[GFN1-xTB (tight binding)] In3AlGa2N6 (Cm): shear modulus (VRH average) = 37.06 GPa, polycrystalline Young's modulus (Hill) = 97.30 GPa, highest zone-center phonon frequency of the computed cell = 501.6 cm-1, Voigt-Reuss-Hill Poisson ratio ν_VRH = 0.313, Vickers hardness H_V from an empirical formula = 5.596 GPa, speed of sound (longitudinal, polycrystalline) = 4.945 km/s
[MACE-MPA-0+D3(BJ) (machine-learned potential)] Hg2 Mg1 S4 Te4 Zn5 (P1, no. 1): shear modulus (VRH average) = 14.09 GPa, polycrystalline Young's modulus (Hill) = 38.47 GPa, highest zone-center phonon frequency of the computed cell = 281.8 cm-1, ΔH_mix relative to HgZn₃S₂Te₂ (Cm) and HgMg₃S₂Te₂ (Cm) = -11.79 meV per atom, Voigt-Reuss-Hill Poisson ratio ν_VRH = 0.366, speed of sound (longitudinal, polycrystalline) = 3.429 km/s